First-principles data

1. rhombohedral nickel(III) fluoride (R-3, No. 148), transition: Curie: r2SCAN linear response, mean field Curie temperature TC in the mean-field approximation (linear-response method) 83 K